Cs2AgSbI6 double perovskite was studied in LAK, where its conduction-band effective mass equals 0.21 m0. Within GGA-PBEsol, Ag2Mg2CS in P4mm (on the lattice of Na2Mg2CS) is found to have a conduction-band effective mass of 0.14 m0. Within r²SCAN, Si2C3 in I-4m2 (uniaxially strained by -1.2% along [001]) is found to have a conduction-band effective mass of 0.36 m0. Cs2MgS2O6 in R-3m was studied in GGA-PBEsol, where its conduction-band effective mass equals 1.17 m0.